First-principles data

crystal, space group, theory, remark, formation energy [eV per atom]
CsBrF6 (cesium hexafluorobromate), R-3m, PET-MAD-S 1.6 (machine-learned potential), -, -1.63
ZnCP2, I-42d, OFR2, doubtful: it includes the strain energy of another functional's geometry, 0.49